When W₂SSe₃ (Pmm2) is calculated with GFN1-xTB (tight binding), the E − E(Pmn21 ordering) is 1.253 meV atom⁻¹.

When Cu₃PS₄ (Pc) is calculated with DFT-LDA (remark: doubtful: it includes the strain energy of another functional's geometry), the E − E(Pmn21 ordering) is 131.0 meV atom⁻¹.

We ran GFN1-xTB (tight binding) on GaAlAs₂ (Cm) (Cm order) and found that its E − E(Pmn21 ordering) is -0.644 meV atom⁻¹.

When Al₃P₂As (Pmm2) is calculated with DFT (PBEsol) (remark: doubtful: it includes the strain energy of another functional's geometry), the E − E(Pmn21 ordering) is 0.594 meV atom⁻¹.

We ran PET-MAD-S 1.6 (machine-learned potential) on Sn₂SSe (P2₁/c) (remark: doubtful: it relaxed to a cell whose proportions differ from the given one's by over 8%) and found that its E − E(Pmn21 ordering) is -1.135 meV atom⁻¹.

We ran DFT (PBEsol) on HfTiO₄ (Pmma) (Pmma order with 100% unlike pairs) and found that its E − E(Pmn21 ordering) is 7.789 meV atom⁻¹.

When In₂TeS (Fdd2) is calculated with DFT-LDA (remark: doubtful: it includes the strain energy of another functional's geometry), the E − E(Pmn21 ordering) is -10.72 meV atom⁻¹.

We ran rev-vdW-DF2 on SnGeS₂ (Pmc2₁) and found that its E − E(Pmn21 ordering) is -3.268 meV atom⁻¹.

When FeNiB₂ (P2₁/c) is calculated with DFT (PBE) (remark: doubtful: it includes the strain energy of another functional's geometry), the E − E(Pmn21 ordering) is -2.796 meV atom⁻¹.

When InGaAs₂ (Aem2) is calculated with HSE06 hybrid DFT (remark: doubtful: it includes the strain energy of another functional's geometry), the E − E(Pmn21 ordering) is -3.838 meV atom⁻¹.

We ran PET-OMAD-S (machine-learned potential) on YTaO₄ (Imm2) and found that its E − E(Pmn21 ordering) is -0.919 meV atom⁻¹.

We ran HSEsol on MgZn₃O₄ (Pmc2₁) (Pmc21 order with 33% unlike pairs) (remark: doubtful: it includes the strain energy of another functional's geometry) and found that its E − E(Pmn21 ordering) is -1.000 meV atom⁻¹.

When TiVO4 (I41md) is calculated with r2SCAN meta-GGA (remark: doubtful: it includes the strain energy of another functional's geometry), the E − E(Pmn21 ordering) is -0.610 meV atom⁻¹.

We ran MS2 on InGaP₂ (Amm2) (remark: doubtful: it includes the strain energy of another functional's geometry) and found that its E − E(Pmn21 ordering) is 9.009 meV atom⁻¹.

When W₂S₃Se (Cm) is calculated with PBE+D3(BJ), the E − E(Pmn21 ordering) is 3.700 meV atom⁻¹.

When GeSiO₄ (C2/m) is calculated with rigid-ion Morse (force field), the E − E(Pmn21 ordering) is 1.524 meV atom⁻¹.

When Ge₂SSe (P2₁/m) is calculated with PW91 (remark: doubtful: it includes the strain energy of another functional's geometry), the E − E(Pmn21 ordering) is -0.516 meV atom⁻¹.